First-principles data

DFT (r2SCAN) run on MgSiO3 post-perovskite, +2% uniaxial strain along [010] finished: lowest zone-centre optic mode frequency (negative when imaginary) = 188.0 cm^-1, average lattice thermal conductivity at 300 K = 14.39 W m⁻¹ K⁻¹, orientation-averaged phonon thermal conductivity at 300 K for isotopically pure material = 14.58 W m⁻¹ K⁻¹ [measured: unstrained MgSiO3 (enstatite, Pbca): thermal conductivity = 4.5 W/(m K) (298 K, average of literature measurements, mostly 20-35 C)]
DFT (PBEsol) run on Ca3Ag2 [P-3m1] finished: lowest zone-centre optic mode frequency (negative when imaginary) = 65.58 cm^-1
DFT (r2SCAN) run on B-V2O5 [C2/c], +1.5% shear strain between [001] and [010] finished: lowest zone-centre optic mode frequency (negative when imaginary) = 105.5 cm^-1, average ε_∞ = 7.925, n_∞ (orientational average) = 2.815 [measured: unstrained V2O5 (Pmmn): electronic permittivity = 4, refractive index = 2.42]
DFT (PBEsol) run on Zr2InZn6 [P6/mmm] finished: lowest zone-centre optic mode frequency (negative when imaginary) = 78.50 cm^-1
SevenNet-l3i5+D3(BJ) (machine-learned potential) run on AsOF [P-1], at 4 GPa finished: lowest zone-centre optic mode frequency (negative when imaginary) = 101.7 cm^-1
DFT (LDA) run on AlSCl [P21/m] finished: lowest zone-centre optic mode frequency (negative when imaginary) = 65.06 cm^-1
DFT (PBEsol) run on ScNbSe4 [C2/m] finished: lowest zone-centre optic mode frequency (negative when imaginary) = -61.44 cm^-1
PET-MAD-S 1.6+D3(BJ) (machine-learned potential) run on ZnPS3 [C2/m] finished: lowest zone-centre optic mode frequency (negative when imaginary) = 60.71 cm^-1